DFT results

Within HSE06, neutral Mg on the Pt site ($\mathrm{Mg_{Pt}}$) (next to 4 Al and 8 Pt) in AlMgPt$_6$ [P4/mmm] (32-atom supercell, elemental reference states) (remark: doubtful: it includes the strain energy of another functional's geometry) is found to have a ΔE$_f$ of -1.1 eV.